Computed values

a-Al₂O₃/a-In₃GaZn₂O₈ stack, O atom (bonded to 1 H at 0.98 Å, 1 Ga at 1.97 Å, 1 Zn at 2.02 Å and 1 In at 2.42 Å; bonded to the added H; 1.6 Å into the amorphous In3GaZn2O8 from the interface) at an In vacancy with added H (charge +1; spin moment 1 μB; 1.6 Å into the amorphous In3GaZn2O8 from the interface) in a stack by HSE06 (remark: one small model of the interface; the passivant doesn't stay bonded at the defect) → intrinsic-atomic-orbital (IAO) charge of O (ground state) -0.83 e
(001)Si/SiO₂ structure, O atom (bonded to 2 Si at 1.62 Å with an angle of 131°; 3.7 Å from the defect's centre; 2.9 Å into the amorphous SiO2 from the interface) at a Si dangling bond (backed by three Si, a model of the Pb1 centre) with added F (charge 0; at the interface) in a stack by HSE06 (remark: one small model of the interface) → intrinsic-atomic-orbital (IAO) charge of O (ground state) -0.92 e
a-HfO₂/a-In₂O₃ stack, O atom (bonded to 3 In at 2.04 to 2.11 Å; 2.9 Å from the defect's centre; 3.2 Å into the amorphous In2O3 from the interface) at an In vacancy with added 3 H (charge 0; 3.4 Å into the amorphous In2O3 from the interface) in a stack by HSE06 (remark: one small model of the interface; includes a wider rearrangement of the stack) → intrinsic-atomic-orbital (IAO) charge of O (ground state) -0.85 e
Si4O5N2 on Si(001), O atom (bonded to 3 Si at 1.77 to 1.93 Å; 2.6 Å from the defect's centre; 0.6 Å into the Si from the interface) at interstitial H (charge +1; 0.1 Å into the Si from the interface) in a stack by HSE06 (remark: one small model of the interface; includes a wider rearrangement of the stack; atoms move off their sites) → intrinsic-atomic-orbital (IAO) charge of O (ground state) -0.81 e
amorphous HfO2 on monolayer WSe2, O atom (bonded to 1 H at 0.96 Å and 2 Hf at 2.13 Å; bonded to the added H; 1.6 Å into the amorphous HfO2 from the interface) at an O vacancy with added H (charge +3; 0.9 Å into the amorphous HfO2 from the interface) in a stack by HSE06 on HSE06+D3(BJ) geometries (remark: one small model of the interface; includes a wider rearrangement of the stack; an unsure alignment; atoms move off their sites; the passivant doesn't stay bonded at the defect) → intrinsic-atomic-orbital (IAO) charge of O (ground state) -0.76 e
SiO₂ on polar-face GaN, added O atom (bonded to 1 N at 1.49 Å and 1 Ga at 1.79 Å with an angle of 95°; 0.2 Å into the amorphous SiO2 from the interface at the Ga face (0001) of GaN) at a Ga dangling bond (backed by three N) with added O (charge +1; 0.3 Å into the GaN from the interface at the Ga face (0001) of GaN) in a stack by HSE06 (remark: one small model of the interface) → intrinsic-atomic-orbital (IAO) charge of O (ground state) -0.50 e
HfO₂/SiO₂ gate stack on Si(001), O atom (bonded to 4 Hf at 2.22 to 2.34 Å; 4.6 Å from the defect's centre; 3.3 Å into the amorphous HfO2 from the SiO2/HfO2 interface nearest the channel's upper face) at an O vacancy (charge +2; 2.7 Å into the amorphous HfO2 from the SiO2/HfO2 interface nearest the channel's upper face) in a stack by HSE06 (remark: one small model of the interface) → intrinsic-atomic-orbital (IAO) charge of O (ground state) -0.81 e
a-HfO₂/a-SiO₂ stack, O atom (bonded to 4 Hf at 2.03 to 2.69 Å; 4.5 Å from the defect's centre; 5.3 Å into the amorphous HfO2 from the interface) at interstitial H (charge -1; 2.9 Å into the amorphous HfO2 from the interface) in a stack by HSE06 (remark: one small model of the interface; includes a wider rearrangement of the stack) → intrinsic-atomic-orbital (IAO) charge of O (ground state) -0.81 e
a-HfO₂/a-InGaZnO₄ stack, O atom (bonded to 1 H at 0.98 Å, 1 Ga at 1.96 Å, 1 Zn at 1.97 Å and 1 In at 2.26 Å; bonded to the added H; 4.9 Å into the amorphous InGaZnO4 from the interface) at an O vacancy with added 2 H (charge +4; 5.5 Å into the amorphous InGaZnO4 from the interface) in a stack by HSE06 (remark: one small model of the interface; includes a wider rearrangement of the stack; atoms move off their sites; the passivant doesn't stay bonded at the defect) → intrinsic-atomic-orbital (IAO) charge of O (ground state) -0.83 e
Si₀.₇₅Ge₀.₂₅(001) channel strained to Si with HfO₂/SiO₂ as gate dielectric, O atom (bonded to 2 Si at 1.61 to 1.64 Å with an angle of 145°; 3.5 Å from the defect's centre; 1.0 Å into the amorphous SiO2 from the Si0.75Ge0.25/SiO2 interface at the channel's upper face) at an O vacancy with added H and OH (charge 0; 0.2 Å into the amorphous SiO2 from the Si0.75Ge0.25/SiO2 interface at the channel's upper face) in a stack by HSE06 (remark: one small model of the interface; the alloy is an ordered stand-in) → intrinsic-atomic-orbital (IAO) charge of O (ground state) -0.90 e
model 2 of the amorphous SiO₂/amorphous InGaZnO₄ heterostructure, O atom (bonded to 2 Ga at 1.83 to 1.85 Å and 1 Zn at 2.11 Å; 2.6 Å from the defect's centre; 3.2 Å into the amorphous InGaZnO4 from the interface) at an O vacancy with 2 N in place of 2 O beside it (charge +6; 4.0 Å into the amorphous InGaZnO4 from the interface) in a stack by HSE06 (remark: one small model of the interface; includes a wider rearrangement of the stack; an unsure alignment; atoms move off their sites; the defect has rebonded away from its first site) → intrinsic-atomic-orbital (IAO) charge of O (ground state) -0.89 e
Al2O3 on Si(001), O atom (bonded to 3 Al at 1.76 to 1.84 Å; 4.5 Å from the defect's centre; 2.4 Å into the amorphous Al2O3 from the interface) at an O vacancy (charge +2; 4.3 Å into the amorphous Al2O3 from the interface) in a stack by HSE06 (remark: one small model of the interface; includes a wider rearrangement of the stack; an unsure alignment) → intrinsic-atomic-orbital (IAO) charge of O (ground state) -0.91 e
a-Al₂O₃/a-InGaZnO₄ stack, added O atom (bonded to 1 O at 1.49 Å and 2 Al at 1.87 to 1.98 Å; 2.3 Å into the amorphous Al2O3 from the interface) at interstitial O (charge 0; 2.3 Å into the amorphous Al2O3 from the interface) in a stack by HSE06 (remark: one small model of the interface; includes a wider rearrangement of the stack; atoms move off their sites) → intrinsic-atomic-orbital (IAO) charge of O (ground state) -0.45 e
a-Al₂O₃/a-InGaZn₄O₇ stack, O atom (bonded to 3 Al at 1.74 to 1.91 Å and 1 Zn at 2.05 Å; 2.4 Å from the defect's centre; 2.1 Å into the amorphous Al2O3 from the interface) at an O vacancy (charge 0; 0.1 Å into the amorphous Al2O3 from the interface) in a stack by HSE06 (remark: one small model of the interface; includes a wider rearrangement of the stack) → intrinsic-atomic-orbital (IAO) charge of O (ground state) -0.96 e
Si₀.₅Ge₀.₅(001) channel strained to Si with HfO₂/SiO₂ as gate dielectric, O atom (bonded to 3 Hf at 2.00 to 2.22 Å; 4.5 Å into the amorphous HfO2 from the SiO2/HfO2 interface nearest the channel's upper face) in a stack by HSE06 (remark: one small model of the interface; the alloy is an ordered stand-in) → intrinsic-atomic-orbital (IAO) charge of O (ground state) -0.74 e
amorphous La2O3 on amorphous HfO2, O atom (bonded to 4 La at 2.27 to 2.55 Å; 4.4 Å from the defect's centre; 5.0 Å into the amorphous La2O3 from the interface) at an O vacancy (charge 0; 3.5 Å into the amorphous La2O3 from the interface) in a stack by HSE06 (remark: one small model of the interface; includes a wider rearrangement of the stack; atoms move off their sites; the atoms were relaxed in a higher electronic state) → intrinsic-atomic-orbital (IAO) charge of O (ground state) -0.70 e